| Formula | Space group | Case | Method | Ionization potential (IP) [eV] |
|---|---|---|---|---|
| Ti3SnO8(1 0 -2) surface | P2/m | - | r2SCAN | 7.9 |
| LiNbO3(0 1 1) surface | Pnma | - | r2SCAN | 7.8 |
| Ba3Mn2O8 | R-3m | (0001) surface | r2SCAN | 3.0 |
| KMgSb(0 0 1) surface | P4/nmm | - | r2SCAN+rVV10 | 2.4 |
| InRuO4(1 1 -1) surface | P2/c | - | r2SCAN | 6.3 |
| ordered Ge0.75Si0.25O2(20-21) surface | P3221 | - | r2SCAN | 7.8 |
| CdInON(0 1 0) surface | Pca21 | - | r2SCAN | 5.2 |
| Tl2PbZrSe4(1 0 0) surface | C2/c | - | r2SCAN | 4.2 |
| ordered HgSe0.75S0.25(1 1 0) surface | Pmn21 | - | r2SCAN+rVV10 | 5.5 |
| Mg2HgZnS4(1 0 2) surface | I-42m | - | r2SCAN+rVV10 | 6.5 |
| LiUNbO6(1 0 0) surface | P21/c | - | r2SCAN | 8.3 |
| KLaPdO3 | C2/m | (001) surface | r2SCAN | 2.5 |
| Ba2LaRuO6(1 1 1) surface | C2/m | - | r2SCAN | 4.8 |
| AgGaSeS | Cc | (010) surface | r2SCAN+rVV10 | 6.0 |
| FeAsTe(1 0 0) surface | P21/c | NM calculation | r2SCAN+rVV10 | 5.0 |
| ZnWO4(0 1 0) surface | P2/c | - | r2SCAN | 7.5 |